Q: What does r2SCAN meta-GGA give for CaTa4Se8 (R-3m)?
A: The mean Bader charge (Ca) is 1.51 e, the mean Bader charge (Ta) is 1.65 e and the mean Bader charge (Se) is -1.01 e.

Q: What does r2SCAN meta-GGA give for HfCo4Ir (F-43m)?
A: The mean Bader charge (Hf) is 1.71 e, the mean Bader charge (Co) is -0.15 e and the mean Bader charge (Ir) is -1.12 e.

Task: estimate the r2SCAN meta-GGA result for PdAs (P63/mmc).
Answer: mean Bader charge (Pd) -0.06 e and mean Bader charge (As) 0.06 e

Q: What does r2SCAN meta-GGA give for Mn2FeS4 (Imma)?
A: The mean Bader charge (Mn) is 1.30 e, the mean Bader charge (Fe) is 1.31 e and the mean Bader charge (S) is -0.98 e.

Q: What does r2SCAN+U+rVV10 give for NiSnF6·6H2O (R-3)?
A: The mean Bader charge (Ni) is 1.44 e, the mean Bader charge (Sn) is 2.84 e, the mean Bader charge (O) is -1.24 e, the mean Bader charge (H) is 0.64 e and the mean Bader charge (F) is -0.76 e.

Q: What does r2SCAN+U give for CoP3O9 (P212121)?
A: The mean Bader charge (Co) is 1.94 e, the mean Bader charge (P) is 3.89 e and the mean Bader charge (O) is -1.51 e.

Q: What does r2SCAN+rVV10 give for Fr2Ni3Se4 (Fmmm)?
A: The mean Bader charge (Fr) is 0.78 e, the mean Bader charge (Ni) is 0.34 e and the mean Bader charge (Se) is -0.65 e.

Task: estimate the r2SCAN meta-GGA result for LiAgNp2O2Te2 (P-4m2).
Answer: mean Bader charge (Li) 0.88 e, mean Bader charge (Ag) -0.03 e, mean Bader charge (Np) 2.00 e, mean Bader charge (O) -1.36 e and mean Bader charge (Te) -1.07 e